Computed values

Formula  Space group  Method  Result
MgTi3Pd12  P4/mmm  r²SCAN  nearest-neighbour Ti–Pd distance 2.66 angstrom; minimum Pd–Pd interatomic distance 2.74 angstrom; nearest-neighbour Mg–Pd distance 2.76 angstrom
BiNbO4  I41/a  r²SCAN  nearest-neighbour Nb–O distance 1.87 angstrom; nearest-neighbour Bi–O distance 2.43 angstrom